First-principles data

At the DFT-LDA level, the point defect N_C (next to 6 Nb) in trigonal VNb3C2 in P3m1, trigonal (12.5% N doping) shows a theoretical energy gap between occupied and unoccupied states of 0.000 eV. At the rev-vdW-DF2 level, monoclinic Sb4Se3Te3 in Pm, monoclinic shows a theoretical energy gap between occupied and unoccupied states of 0.048 eV.